1. galena (PbS) (space group Fm-3m), Te on S's site, with the pure elements as reservoirs: r2SCAN+rVV10 with HSE06 band edges (remark: not checked against measurements) energy of defect formation with the Fermi level at the gap centre 0.75 eV, ground-state defect charge for EF − EV = Eg/2 0.00 e